hybrid DFT (HSE06) gives MgSnZn2O4 [P3m1, #156] a calculated smallest direct gap of 1.247 eV.
DFT (PBEsol) gives ordered GeSe0.5S0.5 [P4/mmm, #123] a bulk modulus B0 of 69 GPa.
SevenNet-0 (machine-learned potential) gives α′-CoFe (P = 4.5 GPa) (remark: without LO-TO splitting) a maximum zone-center phonon frequency (no LO-TO splitting) of 263 cm⁻¹.
PBE+D3(BJ) gives AsGaSe2Te [R3m, #160] a cell volume per atom of 23.5 Å^3/atom.